Calculated properties

Q: What does LAK give for Pd2Ni2GeSi in P4mm?
A: The density of states within about 0.2 eV of the Fermi energy is 0.148 states/eV per atom.

Q: What does MS-B86bl give for Pt3AuZn4 in P4/mmm?
A: The density of states within about 0.2 eV of the Fermi energy is 0.246 states/eV per atom.

Task: estimate the r²SCAN+SOC result for NbPt2 in I4/mmm.
Answer: density of states within about 0.2 eV of the Fermi energy 0.452 states/eV per atom and average Fermi velocity 4.765 10⁵ m/s

Q: What does MS-PBEl give for NbMo5 in Cmmm?
A: The density of states within about 0.2 eV of the Fermi energy is 0.515 states/eV per atom.